First-principles data

| Crystal | System | Functional | Remark | Result |
|---|---|---|---|---|
| α-cristobalite SiO2(101) surface with 4.9 single silanol groups per nm² | those unreacted O-H bonds that were held in place (2 per cell) around the step Y-O-H* + HfCl4 → Y-O-HfCl3* + HCl (earlier: YCp3 binds at O-H and loses Cp as CpH, then H2O replaces the grafted group's Cp with OH, releasing CpH (twice)), A_cell = 1.6 nm² | finite-field PBEsol | not checked against measurements; another conformer than in r2SCAN+rVV10; one OH had gained or lost an atom beforehand, which the equation doesn't show; the product may have lower forms; each bond is taken as a local mode | total IR intensity of their stretching modes after the reaction step (electric field normal to the surface) 10 km/mol |
| SiI3* dissociation to SiI2* and I* on C54-phase TiSi2(131) with mixed Si/Ti termination (indexed with a < b < c) | - | RPBE//rev-vdW-DF2 | - | forward activation barrier from the adsorbed reactant 0.04 eV |
| S-covered Ir(100) at a coverage of 0.9 S atoms/nm², starting from the clean surface | reaction S(g) → S(surface), A = 1.18 nm² per surface cell | RPBE//r2SCAN+rVV10 | r2SCAN+rVV10 missed its lab check | average reaction energy from zero to this coverage -5.36 eV |
| intermediate of the gas-phase ligand exchange Pt(CH3)3Cp + AlCl3 → Pt(CH3)3Cl + AlCpCl2 | S = 0, new bonds formed and old bonds not yet broken | ωB97M-V//ωB97X-D3(BJ) | not checked against measurements | ΔH_298 with respect to the isolated reactants -88.1 kJ mol⁻¹ |